Calculated properties

hexagonal Ti₅Si₃ (P6₃/mcm, no. 193), Os interstitial by r²SCAN → magnetic moment of Os 0 μB, relaxation volume 17.0 Å³, shortest Os-Ti distance 2.26 Å, shortest Os-Si distance 2.91 Å